crystal; symmetry; system; theory; remark; result
vacant Si site near the interface between a pseudomorphic Si0.5Ge0.5 layer and its Si(001) substrate; -; 7.5 Å into the Si from interface 1, at a site bonded to 4 Si, Fermi level at the VBM of Si0.5Ge0.5, against Si; HSE06; "one site in one model; not checked against measurements"; "formation energy (charge +2) 4.96 eV; formation energy (charge +1) 4.54 eV; formation energy (charge 0) 4.19 eV; formation energy (charge -1) 4.41 eV; formation energy (charge -2) 4.78 eV"
SiH2I adsorbed on the Cl-precovered (8.1 nm⁻²), Si-terminated (112) surface of tetragonal MoSi2; -; 1.24 nm² cell; r2SCAN+rVV10//rev-vdW-DF2; "the same calculation in rev-vdW-DF2 missed its lab check on clean surfaces; the surface itself rearranges; the layer rearranges into a lower form than its reference; the layer has a lower arrangement that the search missed; may include a further rebuilding of the surface"; "formation energy (against SiH4(g), HI(g) and H2(g)) -0.30 eV; change in adsorption energy from the clean surface (positive if weaker) 1.53 eV"
CH2CH2OH adsorbed on Mo(110) precovered with 2.3 (EtCp) per nm²; -; 1.75 nm² cell; optB88-vdW//rev-vdW-DF2; the same calculation in rev-vdW-DF2 missed its lab check on clean surfaces; formation energy (against CH4(g), H2O(g) and H2(g)) 1.73 eV
an O vacancy near the interface of amorphous SiO2 on β-Ga2O3(010); -; 4.3 Å into the amorphous SiO2 from interface 1, at a site bonded to 2 Si, Fermi level at the VBM of β-Ga2O3, against O2 molecules; HISS; "one site in one model; not checked against measurements"; "formation energy (charge +1) 3.51 eV; formation energy (charge 0) 5.44 eV"
P_In near the interface of Al2O3 on InP(001) with In termination; -; 0.9 Å into the InP from interface 1, the upper cation-terminated (001) face of InP against Al2O3, at a site bonded to 2 O + 2 P, Fermi level at the VBM of InP, against black P and tetragonal In; r2SCAN; "one site in one model; not checked against measurements"; formation energy (charge +2) -0.83 eV
CH2OH adsorbed on Ru(0001) precovered with 2.5 acac per nm²; -; 1.59 nm² cell, acac: acetylacetonate; optB88-vdW//rev-vdW-DF2; the same calculation in rev-vdW-DF2 missed its lab check on clean surfaces; formation energy (against CH4(g), H2O(g) and H2(g)) 0.84 eV
SiHCl2 adsorbed on Ru/Si-terminated CsCl-type RuSi(110) precovered with 16.5 Ru per nm²; -; 0.97 nm² cell; RPBE//rev-vdW-DF2; "the same calculation in rev-vdW-DF2 missed its lab check on clean surfaces; the surface itself rearranges; the program warned about an electronic state; an adsorbed state may be short-lived"; "formation energy (against HCl(g), SiH4(g) and H2(g)) -2.55 eV; change in adsorption energy from the clean surface (positive if weaker) -0.39 eV"
CHOH on CO/Rh(211) at a precoverage of 9.4 CO/nm²; -; 1.07 nm² cell; rev-vdW-DF2; this method missed its lab check on clean surfaces; formation energy (against CH4(g), H2O(g) and H2(g)) 1.21 eV
interstitial H near the interface of monoclinic ZrO2(001) on amorphous SiO2; -; 6.3 Å into the amorphous SiO2 from interface 1, bonded to 1 O at charge +1, bonded to 1 Si at charge -1, Fermi level at the VBM of monoclinic ZrO2, against H2 molecules; HISS; "one site in one model; its depth differs with its charge; not checked against measurements"; formation energy (charge +1) -2.90 eV
oxygen interstitial defect in amorphous In-Ga-Zn oxide of metal composition In:Ga:Zn = 2:1:2; -; at a site where it rests at charge 0 as a peroxide ion, with O bonded to Zn at 1.95 Å, In at 2.14 Å, and O bonded to In at 2.17 Å, In at 2.34 Å, Fermi level at the conduction band minimum, against ½O2; HISS; "a learned potential made the glass; not checked against measurements, and a related check on crystals missed; a single hole may be bound too weakly; one site in one model"; formation energy (charge -1) 0.17 eV
an O vacancy holding one H in amorphous In-Sn oxide (In:Sn = 9:1); -; mean over sites, Fermi level at the conduction band minimum, against ½O2 and ½H2; HSE06; "a learned potential made the glass; not checked against measurements; some of its traps are shallow in r2SCAN, and may ionise in a larger cell"; formation energy (charge +1) 2.38 eV
Ta((CH3)3CN)(N(CH3)2) adsorbed on Al-terminated Al3Ta(110) precovered with 17.2 Al per nm²; -; 1.4 nm² cell; optB88-vdW//rev-vdW-DF2; "the same calculation in rev-vdW-DF2 missed its lab check on clean surfaces; the surface itself rearranges"; "formation energy (against Ta(s), CH4(g), NH3(g) and H2(g)) 3.26 eV; change in adsorption energy from the clean surface (positive if weaker) 0.57 eV"
silver interstitial near the heterointerface of an amorphous Al2O3 film on amorphous InGaZn4O7; -; 0.1 Å into the amorphous InGaZn4O7 from interface 1, bonded to 4 O at charge +3, bonded to 4 O + 1 Zn at charge +1, Fermi level at the VBM of amorphous InGaZn4O7, against fcc Ag; r2SCAN; "one site in one model; includes a wider rearrangement of the stack; the defect moves or rebonds away from this site; not checked against measurements"; formation energy (charge +1) 0.37 eV
Cu(cyclo[CH2CH2CHCHCH2CHCHCH]) adsorbed on Al/Cu-terminated θ-CuAl2(101); -; -; r2SCAN+rVV10//rev-vdW-DF2; the same calculation in rev-vdW-DF2 missed its lab check; formation energy (against Cu(s), CH4(g) and H2(g)) 8.65 eV
cyclo[C(O)CCHCH2CHCCH2CH2](ads) on Pt(111); -; -; RPBE//rev-vdW-DF2; the same calculation in rev-vdW-DF2 missed its lab check; formation energy (against H2O(g), CH4(g) and H2(g)) 11.06 eV
SiH2I/NiSi2(111) (Si termination, CH2CHCH2 precoverage 5.2 nm⁻²); -; 1.15 nm² cell; r2SCAN+rVV10//rev-vdW-DF2; "the same calculation in rev-vdW-DF2 missed its lab check on clean surfaces; the surface itself rearranges; the layer has a lower arrangement that the search missed; the search may have missed a lower arrangement of the layer"; "formation energy (against SiH4(g), HI(g) and H2(g)) -1.35 eV; change in adsorption energy from the clean surface (positive if weaker) 0.34 eV"
interstitial C near the interface of SiO2 on the polar faces of 4H-SiC (model 3); -; 4.9 Å into the amorphous SiO2 from interface 1, the Si face, (0001), of 4H-SiC against SiO2, bonded to 1 O + 1 Si at charge +2, bonded to 1 O + 2 Si at charge -1, Fermi level at the VBM of 4H-SiC, against graphite; HSE06; "one site in one model; includes a wider rearrangement of the stack; the defect moves or rebonds away from this site; not converged with the cell's size; its depth differs with its charge; not checked against measurements"; formation energy (charge +2) 4.13 eV
gallium vacancy near the heterointerface of pseudomorphic Al0.25Ga0.75N grown on GaN(0001); -; 3.5 Å into the Al0.25Ga0.75N from interface 2, the N face, (000-1), of GaN against Al0.25Ga0.75N, at a site bonded to 4 N, Fermi level at the VBM of GaN, against α-Ga; r2SCAN; "one site in one model; not checked against measurements"; "formation energy (charge 0) 7.45 eV; formation energy (charge -1) 8.33 eV; formation energy (charge -2) 9.58 eV; formation energy (charge -3) 11.21 eV"
CH3C(CH)O adsorbed on Al-terminated NiAl(100); -; -; rev-vdW-DF2; this method missed its lab check; formation energy (against CH4(g), H2O(g) and H2(g)) 0.93 eV
Sn on In's site near the interface of amorphous Al2O3 on amorphous In3GaZn2O8; -; 6.6 Å into the amorphous In3GaZn2O8 from interface 1, at a site bonded to 6 O, Fermi level at the VBM of amorphous In3GaZn2O8, against grey Sn and tetragonal In; HISS; "one site in one model; a hybrid's energy for a metal is a doubtful reference; not checked against measurements"; formation energy (charge +1) -3.01 eV
CH2CH2OH adsorbed on the Ir(111) surface with 1.9 preadsorbed EtCp ligands per nm²; -; 1.61 nm² cell; RPBE//rev-vdW-DF2; the same calculation in rev-vdW-DF2 missed its lab check on clean surfaces; formation energy (against CH4(g), H2O(g) and H2(g)) 2.66 eV
atomic H on Ni–Si-terminated NiSi(111) in the presence of 8.6 adsorbed CO per nm²; -; 1.16 nm² cell; RPBE//rev-vdW-DF2; "the same calculation in rev-vdW-DF2 missed its lab check on clean surfaces; the surface itself rearranges"; "formation energy (against H2(g)) -0.44 eV; change in adsorption energy from the clean surface (positive if weaker) 0.09 eV"
interstitial hydrogen near the interface of a HfO2 layer on In-terminated InAs(001); -; 7.1 Å into the InAs from interface 2, the lower cation-terminated (001) face of InAs against HfO2, bonded to 1 As at charge +1, bonded to 1 In at charge -1, Fermi level at the VBM of InAs, against H2 molecules; HISS; "one site in one model; its depth differs with its charge; not checked against measurements"; "formation energy (charge +1) 0.28 eV; formation energy (charge -1) 2.42 eV"
RuAl; #221; neutral vacant Ru site (VRu), rich limits set by the pure elements or spontaneous vacancies, ignoring other compounds; PBEsol on r2SCAN geometries; not checked against measurements; "formation energy (Ru-rich) 1.76 eV; formation energy (Al-rich) 0.51 eV"
oxygen interstitial near the heterointerface of an amorphous Al2O3 film on amorphous InGaZnO4; -; 0.5 Å into the amorphous InGaZnO4 from interface 2, bonded to 1 O + 1 Zn at charge +2, bonded to 1 Al + 2 In + 1 Zn at charge -2, Fermi level at the VBM of amorphous InGaZnO4, against O2 molecules; HISS; "one site in one model; not converged with the cell's size; not checked against measurements"; formation energy (charge +2) -2.50 eV
interstitial H in the near-interface region of the SiO2/GaN(1-100) system; -; 3.5 Å into the amorphous SiO2 from interface 2, bonded to 1 O at charge +1, bonded to 1 Si at charge -1, Fermi level at the VBM of GaN, against H2 molecules; HISS; "one site in one model; not checked against measurements"; "formation energy (charge 0) 2.33 eV; formation energy (charge -1) 4.18 eV"
CH3CC/RhAl(110) adsorption system (Al/Rh-terminated, 4.9 AlCl/nm² preadsorbed); -; 1.01 nm² cell; optB88-vdW//rev-vdW-DF2; the same calculation in rev-vdW-DF2 missed its lab check on clean surfaces; "formation energy (against CH4(g) and H2(g)) 3.94 eV; change in adsorption energy from the clean surface (positive if weaker) 0.47 eV"
an As vacancy near the interface of pseudomorphic Al0.25Ga0.75As on GaAs(001); -; 5.0 Å into the Al0.25Ga0.75As from interface 1, at a site bonded to 1 Al + 3 Ga, Fermi level at the VBM of GaAs, against grey As; r2SCAN; "one site in one model; includes a wider rearrangement of the stack; not converged with the cell's size; not checked against measurements"; formation energy (charge -2) 5.12 eV
SiHCl2 adsorbed on Si-terminated Mo3Si(110) precovered with 14.8 F per nm²; -; 1.35 nm² cell; rev-vdW-DF2; "this method missed its lab check on clean surfaces; the surface itself rearranges; the layer rearranges into a higher form than its reference, and a lower one may exist; the layer has a lower arrangement that the search missed; may include a further rebuilding of the surface"; "formation energy (against HCl(g), SiH4(g) and H2(g)) -1.78 eV; change in adsorption energy from the clean surface (positive if weaker) 1.07 eV"
Al(N(CH3)2)2 adsorbed on Al-terminated D023-ZrAl3(110); -; -; rev-vdW-DF2; this method missed its lab check; formation energy (against Al(s), CH4(g), NH3(g) and H2(g)) 1.09 eV
interstitial H near the interfaces of HfO2 over SiO2 on Si(001); -; 0.5 Å into the amorphous SiO2 from interface 4, the lower (001) face of Si against SiO2, bonded to 1 O at charge +1, bonded to 1 Si at charge -1, Fermi level at the VBM of Si, against H2 molecules; HISS; "one site in one model; its depth differs with its charge; not checked against measurements"; "formation energy (charge +1) 0.17 eV; formation energy (charge -1) 1.54 eV"
V_Si near the interface of HfO2-capped SiO2 on Si0.75Ge0.25(001) strained to Si; -; 3.1 Å into the Si0.75Ge0.25 from interface 4, the lower (001) face of Si0.75Ge0.25 against SiO2, at a site bonded to 2 Ge + 2 Si, Fermi level at the VBM of Si0.75Ge0.25, against Si; HISS; "one site in one model; a nearby site is lower; a lower state of another sort isn't counted; not checked against measurements"; formation energy (charge 0) 4.22 eV